DFT results

With r2SCAN+D3(BJ)-ATM, we obtain for tetragonal LaSc2Ga3 (#123) (+0.8% biaxial strain in the (001) plane) an electronic DOS in a window of about ±0.2 eV centered on the Fermi energy of 0.453 states/eV per atom, a total energy per atom referenced to zero strain of 0.956 meV atom⁻¹ and an avg. in-plane stress (+ = tension) of 0.846 GPa.

With r2SCAN+rVV10, we obtain for orthorhombic Ta3W (#63) (on the lattice of V3W) an electronic DOS in a window of about ±0.2 eV centered on the Fermi energy of 0.761 states/eV per atom.